Calculated properties

We ran r2SCAN on SrGaB2S3O3 (P1, no. 1) (remark: doubtful: the cell and its end members may not have kept one structure) and found that its ΔH_mix relative to SrGaB2O6 (R-3) and SrGaB2S6 (R-3) is -44.95 meV atom⁻¹.